Calculated properties

(Y, Mo) co-doped monoclinic ZrO₂ (P21/c) with 12.5% Y and 6.25% Mo on the cation sites, stress-free, one quasi-random Zr26Y4Mo2O64 cell | r2SCAN+rVV10 (remark: not checked against measurements) | total energy difference with respect to the polar Pca2_1 polymorph: -20.7 meV per formula unit
tetragonal (P42/nmc) Hf0.5Zr0.5O2 with Mn on 6.25% of the cation sites and compensating vacancies on 3.12% of the O sites, stress-free, one quasi-random Hf15Zr15Mn2O62 cell | DFT (PBEsol) (remark: the same calculation in r2SCAN+rVV10 missed its lab check) | total energy difference with respect to the polar Pca2_1 polymorph: 10.7 meV per formula unit
tetragonal P42/nmc ZrO₂ with La and Ta substituting 6.25% and 6.25% of the cations, respectively, stress-free, one quasi-random Zr28La2Ta2O64 cell | r2SCAN meta-GGA (remark: the same calculation in r2SCAN+rVV10 missed its lab check) | total energy difference with respect to the polar Pca2_1 polymorph: 9.5 meV per formula unit
Y-doped tetragonal (P42/nmc) ZrO₂ with Y on 12.5% of cation sites and compensating vacancies on 3.12% of O sites, stress-free, one quasi-random Zr28Y4O62 cell | DFT (PBEsol) (remark: the same calculation in r2SCAN+rVV10 missed its lab check; a more distorted form of the stress-free polar phase is lower) | total energy difference with respect to the polar Pca2_1 polymorph: -49.0 meV per formula unit
monoclinic (P21/c) HfO2 with Sc on 18.8% of the cation sites and compensating vacancies on 4.69% of the O sites, stress-free, one quasi-random Hf26Sc6O61 cell | r2SCAN+rVV10 (remark: not checked against measurements; the polar phase is strongly distorted; a more distorted form of the stress-free polar phase is lower) | total energy difference with respect to the polar Pca2_1 polymorph: -44.7 meV per formula unit
antipolar Pbca phase of ZrO₂ with 12.5% of the cations replaced by Gd, another 6.25% by Ge and 3.12% of the O atoms removed for charge compensation, stress-free, one quasi-random Zr26Gd4Ge2O62 cell | r2SCAN+rVV10 (remark: not checked against measurements; the polar phase is strongly distorted) | total energy difference with respect to the polar Pca2_1 polymorph: 4.8 meV per formula unit
P21/c HfO₂ co-doped with 3.12% V on the cation sublattice and 1.56% N on the anion sublattice, stress-free, one quasi-random Hf31VO63N cell | r2SCAN meta-GGA (remark: not checked against measurements) | total energy difference with respect to the polar Pca2_1 polymorph: -61.6 meV per formula unit
Mn-doped tetragonal (P42/nmc) ZrO₂ with Mn on 3.12% of cation sites and compensating vacancies on 1.56% of O sites, stress-free, one quasi-random Zr31MnO63 cell | r2SCAN+rVV10 (remark: this method missed its lab check) | total energy difference with respect to the polar Pca2_1 polymorph: 17.4 meV per formula unit